LDA gives W3MoS6Se2 [Imm2, no. 44] a computed maximum bandgap in the neighbourhood of the Fermi energy of 0.793 eV and a computed occupied-unoccupied gap of 0.793 eV.
r2SCAN+D3(BJ)-ATM gives a neutral missing Se atom (site 2 of 4) in Ga3AlSe4 [P6_3mc, no. 186] (48-atom host supercell, chemical potentials taken from the elemental phases) (remark: doubtful: it includes the strain energy of another functional's geometry) a formation energy E_f of 3.8 eV.
PBEsol predicts that a neutral missing Mg atom (site 2 of 2) in Mg3Cd4ZnO8 [Pmm2, no. 25] (32-atom simulation cell) (remark: doubtful: the moment doesn't fit the electron count, so bands are partly filled on this k-mesh) has a computed maximum bandgap in the neighbourhood of the Fermi energy of 0.445 eV and a computed occupied-unoccupied gap of 0.000 eV.
PBEsol gives a (0 0 1) slab of Mn3Si [Pmmn, no. 59] (8.5 Å thick film) (remark: doubtful) a workfunction of 4.7 eV.
r²SCAN predicts that Al incorporated on the Ge sublattice in CaPtGe [P2_1/c, no. 14] (12.5% Al-doped) has a lattice parameter a of 6.056 Å, a unit-cell parameter b of 5.913 Å, a length of lattice vector c of 7.878 Å, a doped-site bond distance d_avg, averaged over the 3 nearest neighbours of 2.444 Å and a change in cell volume per atom of 0.135 %.
HSE06 predicts that tetragonal SrHfO3 has a lattice parameter a of 5.731 Å, a length of lattice vector c of 8.254 Å, a mass density of 7.697 g/cm³, an average distance from each atom to its closest neighbor of 2.176 Å and an average bond length from Hf to its 6 closest atoms of 2.066 Å. As measured, SrHfO3 (orthorhombic perovskite, Pnma) has a density of 7.6 g/cm³.
LAK predicts that a sheet of LuOBr has an electron affinity of 3.0 eV.
r²SCAN predicts that ZrSnGe2Si4O16 [Cm] has a hole effective mass m_h* harmonically averaged over directions of 1.525 m₀ and a ΔE_mix vs. Pm SnGeSi2O8 and Pm ZrGeSi2O8 of 3.685 meV per atom.
PBEsol predicts that Sc3CuZn3Si2 [P-62m, no. 189] has an elastic constant C33 of 190.6 GPa, an elastic constant C44 of 99.70 GPa, a ν_H of 0.220, a longitudinal sound velocity v_l (polycrystalline) of 6.325 km/s, a transverse acoustic velocity v_T in polycrystalline form of 3.792 km/s and an elastic Debye temperature θ_D of 497.9 K.
HSEsol predicts that InSbO2 [R-3m, no. 166] (remark: doubtful) has an electronic density of states near the Fermi level (within about 0.4 eV) of 0.138 states/eV per atom.
HSE06 predicts that CuAg3Sb4S8 [Pm] has a mass density of 5.069 g/cm³, an average distance from each atom to its closest neighbor of 2.442 Å, a lattice parameter a of 6.223 Å, a unit-cell parameter b of 3.861 Å, a length of lattice vector c of 15.42 Å and a cell angle beta (conventional cell) of 91.24 degrees.
WC gives a (1 0 0) slab of Rb2PBr5 [I4mm, no. 107] (7.7 Å thick film) a computed minimum vertical band gap of 2.836 eV.